DFT results

With LAK on r²SCAN geometries, we obtain for an In atom (bonded to 6 O; 3.21 Å from the defect) at interstitial H (charge -1; as a hydroxyl; nearest metals Ga at 2.2 Å, Zn at 2.4 Å, Ga at 2.4 Å, In at 2.9 Å and Ga at 3.0 Å) in amorphous InGaZnO4 (remark: such values missed their lab check, which had only other elements; a learned potential made the glass; metals trap two of the electrons, and in HSE06 such forms are almost never as stable as charge +1; includes a lasting rearrangement of the glass) a ¹¹⁵In C_Q of 168 MHz.